GGA-PBEsol run on In3Ga5Sb8 (space group I-4m2) finished: bulk modulus = 47 GPa
PET-OMAD-S+D3(BJ) (machine-learned potential) run on MgZn5S6 (space group Pmm2) finished: bulk modulus = 77 GPa